First-principles data

- bromellite (BeO), gadolinium substituting for beryllium: DFT (r2SCAN) nearest-neighbour Gd–O distance, charge state -2 2.11 Å, off-centre displacement of the Gd atom at charge -2 0.39 Å, nearest-neighbour Gd–O distance, charge state -3 2.13 Å, off-centre displacement of the Gd atom at charge -3 0.39 Å
- rhombohedral LaAlO<sub>3</sub>, gadolinium substituting for lanthanum: hybrid DFT (HSE06) (remark: this charge state isn't settled) nearest-neighbour Gd–O distance, charge state +2 2.33 Å, off-centre displacement of the Gd atom at charge +2 0.30 Å, nearest-neighbour Gd–O distance, charge state 0 2.38 Å, off-centre displacement of the Gd atom at charge 0 0.04 Å
- cubic Sc<sub>2</sub>O<sub>3</sub>, gadolinium substituting for scandium, Wyckoff 24d, CN = 6 (O), d<sub>avg</sub> = 2.12 Å: DD-RSH-CAM (remark: this charge state isn't settled) nearest-neighbour Gd–O distance, charge state +2 2.13 Å, off-centre displacement of the Gd atom at charge +2 0.05 Å